Crystal  Symmetry  System  Method  Result
Cd2GeSiSb4  No. 82  at a pressure of 3 GPa  r2SCAN  a-axis length 6.265 Å; unit cell dimension c 11.95 Å; density ρ 5.752 g/cm^3; average nearest-neighbor distance ⟨d_NN⟩ 2.615 Å; average of the 4 shortest interatomic distances from the Sb site 2.675 Å
CdMgSTe  No. 25  -  PET-OMAD-S (machine-learned potential)  average volume per atom 28 Å^3/atom
VRu2Zn  No. 123  uniaxial strain ε = -1.5% along [110]  MS-B86bl  average volume per atom 13 Å^3/atom
Sr3CaO4  Pm-3m  +0.5% uniaxial strain along [001]  PBEsol  lowest optical-branch frequency at the BZ center (negative for an imaginary mode) 33.90 cm-1